clean CaO(100) surface, reaction CaCl2(NH3)* + NH3(g) → CaCl2(NH3)2* at a top Ca atom (originally bonded to 5 O), 1.37 nm² cell | r2SCAN+rVV10 (remark: not checked against measurements; a state may be metastable) | reaction energy of the ligand's uptake -0.47 eV
ZrHfO₄ (#7), lanthanum-hydrogen pair (La_Zr–Hᵢ), polar orthorhombic phase, Hf and Zr in alternate (001) planes, charge +1, spin 1/2, about C1 symmetry, nucleus: O with 1 O at 2.07 Å, 2 Hf at 2.19 to 2.34 Å and 2 Zr at 2.22 to 2.26 Å, 2.07 Å from the atom with the most spin | HSE06 (remark: a lower, rearranged state exists) | isotropic hyperfine interaction with the oxygen-17 nucleus -74.1 MHz | anisotropic ¹⁷O hyperfine coupling constant b (A∥ = a + 2b) -66.2 MHz | ¹⁷O quadrupole coupling constant -6.50 MHz | EFG asymmetry (V_xx − V_yy)/V_zz 0.21 | net spin within the atom's Voronoi cell 0.405 electrons | N_s↑ − N_s↓ in the atom's PAW sphere 0.012 electrons
transition state of the gas-phase reaction MoH2Cp2 + SiF(OSiH3)3 → MoH2CpF + Si(OSiH3)3(cyclo[CHCHCHCHCH]), singlet path; second reactant: a molecular model of a fluoride; surface modeled: silica | ωB97X-D3(BJ) | imaginary-mode wavenumber (magnitude) 127 cm^-1 | q_Hirshfeld (first reactant fragment) 0.49 e
decomposition of CH₂CHCHC* into CHCHCHC* and H* over the Mo/Si-terminated (110) facet of MoSi₂ in its tetragonal phase | rev-vdW-DF2 | transition-state C–H bond length for the bond being broken 1.70 Å | magnitude of the TS imaginary frequency with the slab atoms held fixed 897 cm^-1 | Q_ads^TS (Bader, net) -2.63 e | zero-point energy contribution to the forward activation barrier -0.16 eV